Simulation summary

Ti3Co2Ni (C2/c)
functional: DFT (r2SCAN)
electronic density of states near the Fermi level (within about 0.4 eV): 0.619 states/eV per atom

Ir3Sn7 (Im-3m)
functional: TM
electronic density of states near the Fermi level (within about 0.4 eV): 0.275 states/eV per atom

CoCuAgAl3 (I4/mmm)
functional: hybrid DFT (HSE06)
electronic density of states near the Fermi level (within about 0.4 eV): 0.292 states/eV per atom

CoIr6Al (P4/mmm)
functional: DFT (r2SCAN)
electronic density of states near the Fermi level (within about 0.4 eV): 0.748 states/eV per atom